Calculated properties

We ran DFT (r2SCAN) on Sr2AgAl7 (space group P-4m2) and found that its permittivity at 633 nm (ε1) is 2.9 and its permittivity at 633 nm (ε2) is 29.
When YFeCo (space group P-6m2, hexagonal) is calculated with DFT (r2SCAN) (remark: metallic, and in good metals electrons carry most of the heat), the bulk over shear modulus is 2.13, the longitudinal sound speed is 5.26 km/s, the transverse sound speed is 2.83 km/s, the mean sound speed is 3.16 km/s, the Debye temperature is 361 K and the minimum lattice thermal conductivity is 0.89 W/(m K).
We ran DFT (r2SCAN) on Ba$_{6}$PtAg$_{2}$ (space group P2$_{1}$/c, monoclinic) and found that its states at Fermi level with spin-orbit coupling is 0.77 per eV per atom.
When ZrFe$_{6}$Ge$_{6}$ (space group P6/mmm, hexagonal) is calculated with DFT (r2SCAN), the net magnetic moment is 0.00 μB per atom.
We ran DFT (r2SCAN) on SrCa$_{2}$S$_{3}$ (space group Immm, orthorhombic) and found that its bulk over shear modulus is 1.46, its longitudinal sound speed is 6.11 km/s, its transverse sound speed is 3.65 km/s, its mean sound speed is 4.04 km/s, its Debye temperature is 414 K and its minimum lattice thermal conductivity is 0.88 W/(m K).
When CuInSeS (space group Cc) is calculated with DFT (r2SCAN), the electrons per atom (filled shells, Cu 3d) is 9.8, the band centre from the valence band top (filled shells, Cu 3d) is -1.76 eV, the electrons per atom (filled shells, In 5s) is 1.0, the band centre from the valence band top (filled shells, In 5s) is -6.85 eV, the electrons per atom (filled shells, In 5p) is 1.5 and the electrons per atom (filled shells, Se 4p) is 4.7.
We ran r2SCAN+rVV10 on LiAgCaBr$_{4}$ (space group Imma, orthorhombic) and found that its hole mass (along c) is 1.5 m_e, its hole mass (along b) is 2.8 m_e and its hole mass (along a) is 2.9 m_e.
When CaZn5Al7 (space group Imm2) is calculated with DFT (r2SCAN), the mean Bader basin volume (Ca) is 14.0 Å³, the mean Bader basin volume (Zn) is 17.9 Å³ and the mean Bader basin volume (Al) is 16.0 Å³.
When Na$_{3}$Ga$_{3}$GeO$_{8}$ (space group R-3m, rhombohedral) is calculated with DFT (r2SCAN), the energy above hull is 10 meV/atom, the cohesive energy is 4.57 eV/atom and the density is 4.91 g/cm³.
When Pt4Ga3Al (space group R3) is calculated with DFT (r2SCAN), the nearest neighbours (Pt–Ga) is 2.59 Å and the nearest neighbours (Pt–Al) is 2.61 Å.
We ran DFT (r2SCAN) on ordered Ta$_{0.25}$Nb$_{0.75}$Ir (space group Pmma, orthorhombic) and found that its states at the Fermi level is 0.85 per eV per atom.
When Ca2ScNpN4 (space group P2/m) is calculated with DFT (r2SCAN), the electrons per atom (filled shells, N 2p) is 4.2 and the band centre from the valence band top (filled shells, N 2p) is -3.02 eV.
We ran DFT (r2SCAN) on LaScRh2Ga2 (space group P-3m1) and found that its volume is 19.7 Å³ per atom.
We ran DFT (r2SCAN) on LiCeSi2 (space group Pnma) and found that its mean Bader basin volume (Li) is 3.6 Å³, its mean Bader basin volume (Ce) is 22.5 Å³ and its mean Bader basin volume (Si) is 27.1 Å³.
When Y$_{2}$CoGa (space group Amm2, orthorhombic) is calculated with DFT (r2SCAN), the states at the Fermi level is 0.95 per eV per atom.
We ran DFT (r2SCAN) on Sc6Ga5Sb (space group Cmmm) and found that its formation energy is -0.63 eV per atom.
When KEuP$_{4}$O$_{12}$ (space group P2$_{1}$/c, monoclinic) is calculated with DFT (r2SCAN), the energy above hull is 0.0 meV/atom, the cohesive energy is 5.37 eV/atom and the density is 3.45 g/cm³.
When HfCo6Al5 (space group Cmmm) is calculated with DFT (r2SCAN), the shear modulus is 114 GPa, the Young's modulus is 280 GPa, the Poisson ratio is 0.23, the density is 7.57 g/cm³, the hydrostatic bulk modulus is 171 GPa and the universal anisotropy index is 0.22.
We ran DFT (r2SCAN) on HoMo$_{6}$S$_{8}$ (space group R-3, rhombohedral) and found that its elastic constant (C11) is 134 GPa, its elastic constant (C12) is 55.3 GPa, its elastic constant (C13) is 72.1 GPa, its elastic constant (C33) is 254 GPa, its elastic constant (C44) is 58.2 GPa and its elastic constant (C14) is 18.7 GPa.
When Cs$_{2}$HgIBr$_{3}$ (space group P2$_{1}$/m, monoclinic) is calculated with r2SCAN+rVV10, the energy above hull is 6 meV/atom, the cohesive energy is 2.55 eV/atom, the density is 4.84 g/cm³ and the formation energy with spin-orbit coupling is -1.379 eV/atom.
We ran DFT (r2SCAN) on Ba$_{8}$IrAu$_{3}$ (space group C222, orthorhombic) and found that its electrons per atom (filled shells, Ba 5p) is 6.0, its band centre from the Fermi level (filled shells, Ba 5p) is -14.40 eV, its electrons per atom (filled shells, Ir 5d) is 8.9, its band centre from the Fermi level (filled shells, Ir 5d) is -2.01 eV, its electrons per atom (filled shells, Au 5d) is 9.8 and its band centre from the Fermi level (filled shells, Au 5d) is -4.85 eV.
When YScAgGa (space group F-43m, cubic) is calculated with DFT (r2SCAN), the interband ε2 (3 eV) is 11 and the interband ε2 (5 eV) is 8.0.
We ran DFT (r2SCAN) on Nb$_{2}$V$_{5}$W$_{2}$ (space group P-1, triclinic) and found that its nearest neighbours (V–V) is 2.51 Å, its nearest neighbours (V–W) is 2.60 Å and its nearest neighbours (Nb–V) is 2.67 Å.
When CuMg$_{4}$O$_{5}$ (space group I4/mmm, tetragonal) is calculated with r2SCAN+U, the interband onset is 1.50 eV, the sunlight absorbed by an opaque piece is 89 %, the daylight through a 10 nm film is 92 %, the width of hyperbolic range is 0.38 eV and the mean interband ε2 from 800 to 2500 nm is 0.64.